Computed values

[PBEsol] Pd2AuSn2 [P3m1], (11-20) surface, 6.7 Å film: workfunction = 4.55 eV
[EAM (force field)] Cu2Pt [I4/mmm, No. 139] (remark: doubtful: it relaxed to a cell whose proportions differ from the given one's by over 8%): volume = 12.2 Å^3/atom